First-principles data

At the r²SCAN + Boltzmann transport with a constant mean free path level, Pt5TlAs (space group P4/mmm) (r2SCAN structure) (remark: this method missed its lab check; a component's sign depends on the scattering that is assumed; the bands' parts of the mean Hall coefficient nearly cancel, so unequal scattering could change even its sign) shows an ordinary weak-field Hall coefficient at 295 K (negative if electron-like) (field along a) of -4.48 ×10⁻¹⁰ m³/C, an ordinary weak-field Hall coefficient at 295 K (negative if electron-like) (field along c) of 26.1 ×10⁻¹⁰ m³/C and an ordinary weak-field Hall coefficient at 295 K (negative if electron-like) (averaged over directions) of 5.71 ×10⁻¹⁰ m³/C.
According to PBEsol + Boltzmann transport with electron-phonon scattering, cubic LiIrIn$_2$ (space group Fm$\bar{3}$m, cubic) (remark: the same calculation in r2SCAN missed its lab check on Hall coefficients for a constant mean free path) has an ordinary weak-field Hall coefficient at 295 K (negative if electron-like) of 1.42 ×10⁻¹⁰ m³/C and a phonon-limited Hall mobility at 295 K of 16 cm²/(V s).